Calculated properties

With DFT-r2SCAN, we obtain for a Zn atom (bonded to 4 O; to 3 O without the defect; 2.51 Å from the defect) at interstitial H (charge -1; as a hydroxyl; nearest metals In at 2.5 Å, Zn at 2.5 Å, In at 2.9 Å, Zn at 3.0 Å and In at 3.2 Å) in In-Ga-Zn oxide (amorphous, 2:2:1 metal atomic ratio) (remark: not checked against measurements; a learned potential made the glass; metals trap two of the electrons, and in HSE06 such forms are almost never as stable as charge +1; includes a lasting rearrangement of the glass; without the cell's charged background, about 0.2 eV higher per unit of positive charge; with the core hole its sign may differ) a Zn 1s XPS binding energy shift (initial-state approximation) referenced to the mean of all Zn sites in the defect-free film of 0.10 eV and a Zn 1s binding energy shift without final-state effects, relative to the same atom in the absence of the defect of -0.37 eV.